First-principles data

Within PET-MAD-S 1.6+D3(BJ) (machine-learned potential), monoclinic AuPS2 [Cm] is found to have a shear modulus (Hill average) of 18.08 GPa, a Young's modulus (Hill average) of 46.22 GPa and a Poisson's ratio (Hill average) of 0.278.

orthorhombic Li2AgF3 [Immm] was studied in HSE06 hybrid DFT, where its calculated smallest direct gap equals 4.542 eV.

trigonal Pb5CdSe3Te3 [P3m1] was studied in r2SCAN meta-GGA, where its lowest optical phonon at the zone centre (negative if imaginary) equals 24.25 cm⁻¹.

tetragonal CdNbAu2 [P4/mmm] was studied in SevenNet-0 (machine-learned potential), where its energy of formation equals -0.17 eV/atom.